DFT results

[MACE-MPA-0+D3(BJ) (machine-learned potential)] ordered Sn0.5Si0.5O2 (space group P312, trigonal), P312-type order, 12% pairs of dissimilar atoms: total energy with respect to the P63-ordered phase = 6.731 meV atom⁻¹